Ta-decorated Σ7(321)/[-111] STGB in fcc-Ir, on Ir sites, solute coverage 3.62 atoms/nm² by r2SCAN => minimum Ta-Ir distance 2.62 Å, Q_Bader of solute Ta 1.77 e, segregation-induced normal expansion of the grain boundary, relative to the undecorated boundary 0.06 Å